{"compound": "gas-phase reaction Ir(C5Me5)(chd) → Ir(C5Me5) + chd", "system": "chd: 1,3-cyclohexadiene", "method": "a collision-limit estimate on PBE0-D3(BJ)", "remark": "not checked against measurements", "log10 of an upper bound on the high-pressure rate constant in s⁻¹ (200 °C)": -29.4, "log10 of an upper bound on the high-pressure rate constant in s⁻¹ (300 °C)": -20.6, "log10 of an upper bound on the high-pressure rate constant in s⁻¹ (400 °C)": -14.4}